First-principles data

r²SCAN+D3(BJ) run on In6Te3Se2S in P3m1, Cd substituting for In (site 5 of 6), 16.7% Cd finished: lattice constant a = 4.153 Å, lattice constant c = 25.46 Å, mean distance from the doped site to its 4 nearest neighbours = 2.769 Å, change in volume per atom = -1.278 %
SCAN run on coloradoite (HgTe), (1 1 0) surface, slab thickness = 7.1 Å (remark: doubtful: it includes the strain energy of another functional's geometry) finished: surface energy = 0.17 J/m²
DFT-r2SCAN run on rocksalt RbBr (1 1 0) in No. 225, slab thickness = 14.9 Å finished: mean distance to the nearest neighbour = 3.403 Å, distance between the film's outermost nuclei = 12.14 Å, shortest distance between two atoms = 3.372 Å
DFT-PBE run on orthorhombic OsB2 (1 0 0), slab thickness = 8.7 Å finished: work function = 5.02 eV
DFT (LDA) run on Si2CGe in No. 8 finished: density of states within about 0.2 eV of the Fermi level = 0.118 states/eV per atom
DFT-r2SCAN run on ThGeSe in I4/mmm, Bi substituting for Ge, 1 in 10 finished: lattice constant a = 4.092 Å, lattice constant c = 17.62 Å, mean distance from the doped site to its 8 nearest neighbours = 3.112 Å, change in volume per atom = 1.408 %
DFT (LDA) run on dhcp Al (0001), slab thickness = 4.7 Å (remark: doubtful: it includes the strain energy of another functional's geometry) finished: surface energy = 0.91 J/m²; vs measured: Al (Fm-3m): mean surface energy = 0.98 J/m² (solid-vapor surface)
DFT-r2SCAN run on InSc2N3 in No. 164, neutral N-site vacancy (V_{N}) (next to 6 Sc), +3% biaxial strain in the (0001) plane (cubic {111}), 24-atom supercell, referenced to the pure elements finished: formation energy = 4.68 eV